First-principles data

LiRuP in P4/nmm was studied in r2SCAN with the coupling to phonons, where its Sommerfeld coefficient γ in r2SCAN equals 2.55 mJ/(mol K²).

Within a fit to the RPA's screening (on r2SCAN's bands), Ag₂SeO₃ in P2₁/c is found to have an inverse range of the screening of 1.41 Å⁻¹.

Within HSE06, Hg₅CdS₆ in C2 is found to have a calculated band gap of 2.52 eV.

LiCa7Y2BiS4F16 in I4mm was studied in r2SCAN+rVV10, where its density equals 4.01 g/cm³, its energy above competing phases equals 25 meV/atom and its cohesive energy equals 5.41 eV/atom.

Within r2SCAN, Ca5Ga6O14 in Cmc21 is found to have a magnetic moment of 0.00 μB/atom.

The (1 0 0) facet of antiperovskite La₃InO in Pm3̄m was studied in r2SCAN, where its surface energy equals 0.90 J/m2.

Within r2SCAN+rVV10, from the optical spectrum, In₃Se in R3̄m is found to have a plasma energy of the free electrons of 5.85 eV.

InTaS3 in Pnma was studied in r2SCAN+rVV10, where its density equals 5.88 g/cm³, its energy above competing phases equals 120 meV/atom and its cohesive energy equals 4.95 eV/atom.